With DFT-r2SCAN, we obtain for a Zn atom (bonded to 5 O; 2.66 Å from the defect) at interstitial H (charge +1; as a hydroxyl; nearest metals In at 2.5 Å, Zn at 2.5 Å, Zn at 2.7 Å, Zn at 2.7 Å and In at 2.7 Å) in amorphous InGaZnO4 quenched at 270 K/ps (remark: such values missed their lab check; a learned potential made the glass; the sign means little, as η is near 1) a ⁶⁷Zn quadrupole coupling C_Q (eQV_zz/h) of -8.7 MHz and a quadrupolar asymmetry of 0.99.